Q: What does HSE06+D3(BJ) give for C4H6Cl10Si4 in P-1, No. 2 (at 8 GPa)?
A: The average electron effective mass is 0.91 m₀.

Task: estimate the r2SCAN+rVV10 result for ScGa2AlN4 in Pm, No. 6.
Answer: average electron effective mass 0.28 m₀

Task: estimate the r²SCAN result for InLiO2 in P63/mmc, No. 194 (on the lattice of YLiO2).
Answer: average electron effective mass 0.31 m₀

Task: estimate the BEEF-vdW result for Ba4CuAuBi2 in P4/mmm.
Answer: average electron effective mass 0.15 m₀